We ran TASK on orthorhombic MgNiO2 in Pmmm (under uniaxial strain of -4.5% in the [001] direction) and found that its maximum local spin moment is 1.538 μB.
When PoTeSe4 in P2/m is calculated with LDA, the compression modulus is 39 GPa.
We ran GGA-PBEsol on monoclinic NaN3 and found that its softest optical mode frequency at q = 0 (negative if unstable) is 120.3 cm⁻¹.
We ran r²SCAN on CaRuO4 in I41/a (+1% biaxial strain in the (001) plane) and found that its magnetic moment is 0.00 μB per atom.
When WTiMo2Te8 in Pmm2 (at 2 GPa) is calculated with r²SCAN+rVV10 (remark: without LO-TO splitting), the maximum zone-center phonon frequency (no LO-TO splitting) is 295 cm⁻¹.
We ran HSE on rhombohedral CsInCl2 in R-3m (constrained to the CsInBr2 lattice) and found that its computed electronic band gap is 3.87 eV.
When trigonal TiV2SiC4 in P3m1 is calculated with BEEF-vdW, the heat of formation is -0.02 eV per atom.
We ran PET-OMAD-S (machine-learned potential) on tetragonal Cs2Li4Br5Cl in I-42m and found that its compression modulus is 19 GPa.
We ran rev-vdW-DF2 on orthorhombic TaRh2Zn in Pmmm (remark: doubtful: it includes the strain energy of another functional's geometry) and found that its heat of formation is -0.54 eV per atom.
When monoclinic Pt10PdAu in C2/m is calculated with optB88-vdW, the computed electronic band gap is 0.00 eV.
We ran HSE on orthorhombic Ti4Ru3Al in Pmmm (remark: doubtful: it includes the strain energy of another functional's geometry) and found that its heat of formation is -0.81 eV per atom.
We ran PET-OMAD-S (machine-learned potential) on cubic La3SnO in Pm-3m and found that its compression modulus is 68 GPa.
When In2Ga2N3As in Pmm2 is calculated with BEEF-vdW, the heat of formation is 0.02 eV per atom.
When cubic Zn6TiO8 in Fm-3m (under uniaxial strain of -0.75% in the [111] direction) is calculated with GGA-PBEsol, the softest optical mode frequency at q = 0 (negative if unstable) is 59.83 cm⁻¹, the direction-averaged optical dielectric constant is 5.340, the zero-frequency electronic refractive index (directional average) is 2.311 and the refractive index difference ne − no is -0.008.
When monoclinic Sc5YN6 in P2/m is calculated with r²SCAN0, the computed minimum direct energy gap is 1.893 eV.
When orthorhombic SnGe2 in Pnnm is calculated with r²SCAN, the mean density of states in a window of roughly ±0.2 eV centred on EF is 0.399 states/eV per atom.